r2SCAN+SOC gives neutral antisite bismuth on the tellurium sublattice (Bi_Te) (site 2 of 2) in Sc₈Bi₃AsTe₄ (R3̄m) (relative to the pure elements, supercell of 32 atoms) (remark: doubtful: it includes the strain energy of another functional's geometry) a formation energy of 0.9 eV.
PET-MAD-S 1.6+D3(BJ) (machine-learned potential) gives Nb₃VS₁₀ (Pm) a cell volume per atom of 27 Å3/atom.
HSE06 hybrid DFT predicts that the (110) CaAuZn₃ surface (Cmcm) (t_film = 20.5 Å) has a theoretical Eg of 0.0 eV.
r2SCAN meta-GGA predicts that FeCo₃Pd₃ (Imm2) (remark: doubtful: it relaxed to a cell whose proportions differ from the given one's by over 8%) has a cell volume per atom of 13 Å3/atom.